Simulation summary

r2SCAN predicts that substitutional iridium on the silicon site in β-silicon carbide (charge state +1) has an interatomic separation r(Ir-C) for the 4 C atoms closest to Ir of 1.99 angstrom and a radial force constant k_r between Ir and each of its 4 nearest C neighbours of 11.4 eV/Å².